DFT results

Compound; Symmetry; Functional; Largest linear electro-optic coefficient at constant strain [pm/V]; Clamped (n³r)_max [pm/V]; Maximum clamped n³r/ε (ε along the applied field) [pm/V]
tetragonal K2ZnTiSe4; #82; at 0 K, r²SCAN+rVV10; 7.38; 92.0; 8.59